At the r2SCAN+rVV10 level, the etch step ClF3(g) → ClF2 (near the surface, with no covalent bond to it) + F (on 1 Se), where the ClF2 is held as an anion (ClF3 breaking its Cl-F bond) on monolayer WSe2 (1.51 nm² supercell) (remark: so low a frequency is only rough) shows a ν_imag(TS) (lower bound) of 60 cm^-1.